Formula & System & Functional & Remark & Infrared intensity (per cell, field normal to the surface) [km/mol] \\
\hline
clean 2×1-reconstructed Si(001) surface & band of the Si-H stretch of SiH bonded to three Si (one mode per cell) at the reacting site after the step SiH3CH3(g) → SiH2CH3* + H* (at the two atoms of one dimer (bare Si and bare Si)), in-plane cell area of 2.4 nm² & GGA-PBEsol & not checked against measurements; the product may have lower forms & 9.0 \\
α-cristobalite SiO2(101) with 4.9 single silanols per nm² & band of the antisymmetric N-C stretch of CH3 bonded to N (mixed with the rock of CH3 bonded to N; the higher in wavenumber of 2 such; one mode per cell) at the reacting site before the step O-Hf(C5H5)(NMe2)2* → O-HfH(C5H5)(NMe2)* + MeN=CH2 (earlier: HfCp(NMe2)3 binds at O-H and loses NMe2 as HNMe2), 1.6 nm² cell & r2SCAN+rVV10 & not checked against measurements & 14 \\